First-principles data

amorphous phase of InGaZnO4 (270 K/ps quench), O atom (neighbours Ga at 1.84 Å (which has 4 O), Zn at 2.00 Å (4 O), In at 2.11 Å (5 O)), defect-free, melt-quenched sample 1, broadened by 1 eV, energy scale aligned to the experimental peak of ZnO / LAK with a full core hole on r2SCAN geometries (remark: not checked against measurements; a learned potential made the glass) / absolute height of the 1st of 3 peaks in the oxygen K-edge absorption spectrum 0.93 Mb / oxygen K-edge photoabsorption cross section at peak 2 of 3 0.83 Mb / O K-edge XANES intensity at the top of peak 3 of 3 (as a cross section) 0.49 Mb